{"compound": "NH2 on the fully Si–OH terminated Si(111) surface", "system": "0.87 intact molecules per nm²", "method": "r2SCAN+rVV10", "remark": "not checked against measurements; an idealized termination", "Ead (negative values indicate attraction to the surface) [eV]": -1.90}
{"compound": "SiMe3Cl adsorbed on β-Si3N4(0001) with 6.0 Si-H and 6.0 NH per nm²", "system": "coverage 0.67 per nm², intact", "method": "r2SCAN+rVV10", "remark": "not checked against measurements", "Ead (negative values indicate attraction to the surface) [eV]": -0.48}
{"compound": "HCOOH on F-precovered Ru(0001) (11.8 F/nm²)", "system": "cell cross-section 1.02 nm^2", "method": "RPBE//rev-vdW-DF2", "remark": "the same calculation in rev-vdW-DF2 missed its lab check on clean surfaces", "adsorption energy, with more negative values meaning stronger binding [eV]": -0.49, "ΔE_ads relative to the clean surface (positive = weaker adsorption) [eV]": -0.31}
{"compound": "Si3H8 on Si-terminated TaSi2(10-12) with 7.9 preadsorbed CH3O per nm²", "system": "cell cross-section 1.53 nm^2", "method": "optB88-vdW//rev-vdW-DF2", "remark": "the same calculation in rev-vdW-DF2 missed its lab check on clean surfaces; the surface itself rearranges; the layer rearranges into a lower form than its reference; an adsorbed state may be short-lived; it may split as it lands; the layer has a lower arrangement that the search missed; the search may have missed a lower arrangement of the layer; may include a further rebuilding of the surface", "adsorption energy, with more negative values meaning stronger binding [eV]": -0.53}
{"compound": "Rh(acac)3 adsorbed on Zn-precovered Rh(111) (15.9 Zn/nm²)", "system": "1.57 nm² cell, acac: acetylacetonate", "method": "optB88-vdW//rev-vdW-DF2", "remark": "the same calculation in rev-vdW-DF2 missed its lab check on clean surfaces", "adsorption energy, with more negative values meaning stronger binding [eV]": -0.71}
{"compound": "PH3 on the clean rutile GeO2(110) surface", "system": "0.93 intact molecules per nm²", "method": "r2SCAN+rVV10", "remark": "not checked against measurements; depends on the slab's thickness", "Ead (negative values indicate attraction to the surface) [eV]": -1.20}
{"compound": "InMe3 adsorbed on Ge(111), with one H on each top Ge atom", "system": "0.80 intact molecules per nm²", "method": "rev-vdW-DF2//r2SCAN+rVV10", "remark": "not checked against measurements; at best metastable, as a reacted form is lower in r2SCAN+rVV10", "Ead (negative values indicate attraction to the surface) [eV]": -0.40}
{"compound": "CoCl2 adsorbed on the H-precovered (6.6 nm⁻²), Al/Co-terminated CoAl(110) surface", "system": "cell cross-section 0.91 nm^2", "method": "optB88-vdW//rev-vdW-DF2", "remark": "the same calculation in rev-vdW-DF2 missed its lab check on clean surfaces", "adsorption energy, with more negative values meaning stronger binding [eV]": -2.69}
{"compound": "Ru(C6H6)(chd) adsorbed on Al/Ru-terminated RuAl(110)", "system": "chd: 1,3-cyclohexadiene", "method": "RPBE//rev-vdW-DF2", "remark": "the same calculation in rev-vdW-DF2 missed its lab check", "adsorption energy, with more negative values meaning stronger binding [eV]": 0.39, "energy of formation from Ru(s), CH4(g) and H2(g) [eV]": 15.72}
{"compound": "MoO2Br2 adsorbed on Mo(321) precovered with 5.4 Si per nm²", "system": "1.11 nm² cell", "method": "rev-vdW-DF2", "remark": "this method missed its lab check on clean surfaces; it may split as it lands", "adsorption energy, with more negative values meaning stronger binding [eV]": -4.06}
{"compound": "MeOH adsorbed on bare α-Al2O3(1-102)", "system": "0.82 intact molecules per nm²", "method": "rev-vdW-DF2//r2SCAN+rVV10", "Ead (negative values indicate attraction to the surface) [eV]": -1.67}
{"compound": "Hf(NEtMe)4 adsorbed on bare rutile SnO2(110)", "system": "0.58 intact molecules per nm²", "method": "HSE06-D3//r2SCAN+rVV10", "remark": "not checked against measurements; partly dissociated, with a bond stretched by over 18%; depends on the slab's thickness; at best metastable, as a reacted form is lower in r2SCAN+rVV10", "Ead (negative values indicate attraction to the surface) [eV]": -3.82}
{"compound": "Ni(dmap)2 adsorbed on Ni/Si-terminated NiSi(111) precovered with 10.4 O per nm²", "system": "1.54 nm² cell, dmap: 1-dimethylamino-2-propoxide", "method": "r2SCAN+rVV10//rev-vdW-DF2", "remark": "the same calculation in rev-vdW-DF2 missed its lab check on clean surfaces; the surface itself rearranges; the layer rearranges into a lower form than its reference; an adsorbed state may be short-lived; the layer has a lower arrangement that the search missed; may include a further rebuilding of the surface", "adsorption energy, with more negative values meaning stronger binding [eV]": -3.70}
{"compound": "Ir(CH2CHCH2)(CO)3 on the (100) surface of iridium", "method": "r2SCAN+rVV10//rev-vdW-DF2", "remark": "the same calculation in rev-vdW-DF2 missed its lab check", "adsorption energy, with more negative values meaning stronger binding [eV]": -5.78, "formation energy w.r.t. Ir(s) + CH4(g) + H2O(g) + H2(g) [eV]": 5.12}
{"compound": "CF2 adsorbed on fluorinated monoclinic ZrO2(001), with 7.5 bridging F per nm²", "system": "coverage 0.93 per nm², intact", "method": "rev-vdW-DF2//r2SCAN+rVV10", "remark": "not checked against measurements", "Ead (negative values indicate attraction to the surface) [eV]": -1.18}
{"compound": "HBr on NH2-functionalized α-cristobalite SiO2(101) (4.9 NH2 per nm²)", "system": "0.61 intact molecules per nm²", "method": "RPBE-D3//r2SCAN+rVV10", "remark": "not checked against measurements; the surface is metastable, as it has a lower form; at best metastable, as a reacted form is lower in r2SCAN+rVV10", "Ead (negative values indicate attraction to the surface) [eV]": -0.42}
{"compound": "SiMe3(NMe2) adsorbed on AlN(10-10), with one OH on each top Al and one H on each top N", "system": "1.08 intact molecules per nm²", "method": "RPBE-D3//r2SCAN+rVV10", "remark": "not checked against measurements; the surface is metastable, as it has a lower form", "Ead (negative values indicate attraction to the surface) [eV]": -0.72}
{"compound": "Al(N(CH3)2)3 adsorbed on Al-terminated D023-ZrAl3(110)", "method": "rev-vdW-DF2", "remark": "this method missed its lab check", "adsorption energy, with more negative values meaning stronger binding [eV]": -2.89, "formation energy w.r.t. Al(s) + CH4(g) + NH3(g) + H2(g) [eV]": 2.08}
{"compound": "GaMe3 adsorbed on zinc-blende ZnS(110), with one H2S for each top Zn, a third of them split into SH and H", "system": "0.82 intact molecules per nm²", "method": "HSE06-D3//r2SCAN+rVV10", "remark": "not checked against measurements", "Ead (negative values indicate attraction to the surface) [eV]": -0.85}
{"compound": "AlCl3 on Al-terminated θ-CuAl2(001) at an acac precoverage of 2.2 per nm²", "system": "1.83 nm² cell, acac: acetylacetonate", "method": "rev-vdW-DF2", "remark": "this method missed its lab check on clean surfaces; the surface itself rearranges; the layer rearranges into a lower form than its reference", "adsorption energy, with more negative values meaning stronger binding [eV]": -1.82}
{"compound": "BF3 adsorbed on amorphous HfO2 with 6.7 F per nm²", "system": "coverage 0.84 per nm², intact", "method": "ωB97M-V//r2SCAN+rVV10", "remark": "not checked against measurements; one small patch, and a learned potential made the glass; the surface is metastable, as it has a lower form", "Ead (negative values indicate attraction to the surface) [eV]": -1.64}
{"compound": "Ru(EtCp)2 adsorbed on bare hexagonal La2O3(0001)", "system": "0.83 intact molecules per nm²", "method": "rev-vdW-DF2//r2SCAN+rVV10", "remark": "not checked against measurements", "Ead (negative values indicate attraction to the surface) [eV]": -0.74}
{"compound": "Ti(CH3CH(CH3)O)4 on Ti5Si3 (0001), Si/Ti-terminated", "method": "optB88-vdW//rev-vdW-DF2", "remark": "the same calculation in rev-vdW-DF2 missed its lab check", "adsorption energy, with more negative values meaning stronger binding [eV]": -3.95, "formation energy w.r.t. Ti(s) + CH4(g) + H2O(g) + H2(g) [eV]": -0.15}
{"compound": "Al(N(CH3)2)2Cl* on Al-terminated Ni2Al3(10-11)", "method": "RPBE//rev-vdW-DF2", "remark": "the same calculation in rev-vdW-DF2 missed its lab check", "adsorption energy, with more negative values meaning stronger binding [eV]": -1.90, "ΔEf (vs. Al(s), CH4(g), NH3(g), HCl(g), H2(g)) [eV]": 1.30}